Calculations on the •Ge≡O3 defect near the GeO₂/Ge(110) interface (2.0 Å into the amorphous GeO2 from interface 2) with TASK (remark: one site in one model; the same calculation in HSE06 missed its lab check) yield a transition level above valence band of Ge (0/-1) of 0.55 eV.